Calculated properties

With DFT (r2SCAN), we obtain for an O atom (bonded to 1 In, 2 Ga and 1 Zn; 3.93 Å from the defect) at an O vacancy (charge +2; the missing O was bonded to 1 In, 1 Ga and 2 Zn; nearest metals Zn at 1.9 Å, Ga at 2.1 Å, Zn at 2.5 Å, In at 3.0 Å and Ga at 3.1 Å) in InGaZnO4 in the amorphous phase (remark: not checked against measurements; a learned potential made the glass; without the cell's charged background, about 0.2 eV higher per unit of positive charge; with the core hole its sign may differ) an O 1s XPS binding energy shift (initial-state approximation) referenced to the mean of all O sites in the defect-free film of 0.41 eV and an initial-state contribution to the O 1s binding energy shift, referenced to the same atom with no defect present of 0.09 eV.